Simulation summary

| compound | space group | system | lab value | functional | remark | result |
|---|---|---|---|---|---|---|
| BaAl₂S₂Se₂ | Cccm, No. 66 | substitutional As impurity at the S site, 1/8 substitution | - | optB86b-vdW | - | computed largest gap near EF 2.139 eV; computed HOMO-LUMO energy gap ΔEHL 0.170 eV |
| Cd₂SeTe | Pm, No. 6 | - | - | DFT-HSE06 | - | computed largest gap near EF 1.095 eV; computed HOMO-LUMO energy gap ΔEHL 1.095 eV |
| InGa₂As₃ | P31m, No. 157 | - | - | DFT-r2SCAN | - | computed largest gap near EF 0.370 eV; computed HOMO-LUMO energy gap ΔEHL 0.370 eV |
| Li₂AgBiCl₆ | R3, No. 146 | substitutional Ti impurity at the Bi site, 1/4 substitution | - | DFT-r2SCAN | doubtful: the run may have ended in a false, metastable or unconverged electronic or spin state | computed largest gap near EF 1.712 eV; computed HOMO-LUMO energy gap ΔEHL 0.000 eV |
| K₂CdPbO₄ | P2/m, No. 10 | neutral Xe interstitial defect, 32 atoms per supercell | - | B3LYP | - | computed largest gap near EF 2.676 eV; computed HOMO-LUMO energy gap ΔEHL 2.676 eV |
| triclinic CaGe₂O₅ | - | substitutional C impurity at the O site (site 1 of 5), 1/20 substitution | - | DSH | - | computed largest gap near EF 4.710 eV; computed HOMO-LUMO energy gap ΔEHL 4.710 eV; total spin moment per cell 2 μ_B; highest spin magnetic moment among all atomic sites 1.149 μ_B |
| double perovskite MgLa₂TiO₆ | - | substitutional Y impurity at the La site, 1/8 substitution | - | vdW-DF3-opt2 | - | computed largest gap near EF 3.277 eV; computed HOMO-LUMO energy gap ΔEHL 3.277 eV |
| MgNbOsGa | F-43m, No. 216 | neutral Os monovacancy, 32 atoms per supercell | - | TASK | - | computed largest gap near EF 0.296 eV; computed HOMO-LUMO energy gap ΔEHL 0.000 eV |
| SrTeO₄ | I4₁/a, No. 88 | neutral interstitial O, 24 atoms per supercell | - | DFT-PBEsol | doubtful | computed largest gap near EF 1.424 eV |
| Cu2CdSnTe4 | I-42m | Na substituting for Cu, 1 in 8 | - | DFT-HSE06 | doubtful | computed largest gap near EF 0.723 eV |
| LiGaI₄ | I-4, No. 82 | - | - | DFT-r2SCAN | - | computed largest gap near EF 3.074 eV; computed HOMO-LUMO energy gap ΔEHL 3.074 eV |
| MgZn3Si2O8 | Imm2 | - | - | DFT-r2SCAN | - | computed largest gap near EF 3.010 eV; computed HOMO-LUMO energy gap ΔEHL 3.010 eV |
| β-CuCNS | R3m, No. 160 | substitutional Hf impurity at the Cu site, 1/8 substitution | CuCNS (β, R3m): optical gap = 3.6 eV (p-type, absorption edge at 345 nm, diffuse reflectance) | SCAN0 | doubtful | computed largest gap near EF 1.924 eV |
| Ga₅Al₃N₈ | R3m, No. 160 | - | - | PBE0 | - | computed largest gap near EF 4.197 eV; computed HOMO-LUMO energy gap ΔEHL 4.197 eV |
| AuGaTe2 | P1 | neutral Au-on-Ga antisite (next to 1 Au and 4 Te), 32-atom cell | - | PBE0 | doubtful: the k-mesh, or the interpolation on it, may be too coarse | computed largest gap near EF 0.635 eV; computed HOMO-LUMO energy gap ΔEHL 0.188 eV |
| Cu₂ZnSnS₄ | I-42m, No. 121 | substitutional Zr impurity at the Sn site, 1/4 substitution | - | sX-LDA | - | computed largest gap near EF 1.594 eV; computed HOMO-LUMO energy gap ΔEHL 1.594 eV |
| CuInGa₄Se₈ | P-42m, No. 111 | - | - | DFT-HSE06 | - | computed largest gap near EF 1.353 eV; computed HOMO-LUMO energy gap ΔEHL 1.353 eV |
| CaGa₄O₇ | C2/c, No. 15 | - | - | DFT (LDA) | - | computed largest gap near EF 2.602 eV; computed HOMO-LUMO energy gap ΔEHL 2.602 eV |
| Pb₄SnZnTe₆ | P1, No. 1 | neutral Pb monovacancy (site 3 of 4), 36 atoms per supercell | - | DFT-HSE06 | - | computed largest gap near EF 0.957 eV; computed HOMO-LUMO energy gap ΔEHL 0.000 eV |
| CrGaSe₃ | Cc, No. 9 | - | - | DFT-HSE06 | - | computed largest gap near EF 1.139 eV; computed HOMO-LUMO energy gap ΔEHL 1.139 eV; highest spin magnetic moment among all atomic sites 3.151 μ_B |
| MgZn₆S₇ | R3m, No. 160 | neutral Zn monovacancy (site 4 of 6), 42 atoms per supercell | - | DFT-PBEsol | - | computed largest gap near EF 1.836 eV; computed HOMO-LUMO energy gap ΔEHL 0.000 eV |
| LiSrCrF6 | P312 | neutral F interstitial, 27-atom cell | - | RS-DDH | doubtful | computed largest gap near EF 5.622 eV |
| Te4O9 | R-3 | Ge substituting for Te (6-fold site), 1 in 8 | - | HSE12 | doubtful: the moment doesn't fit the electron count, so bands are partly filled on this k-mesh | computed largest gap near EF 3.265 eV; computed HOMO-LUMO energy gap ΔEHL 0.000 eV; total spin moment per cell 1 μ_B; highest spin magnetic moment among all atomic sites 0.121 μ_B |
| BaPtAs₂O₈ | P-3, No. 147 | - | - | TASK | - | computed largest gap near EF 3.013 eV; computed HOMO-LUMO energy gap ΔEHL 3.013 eV |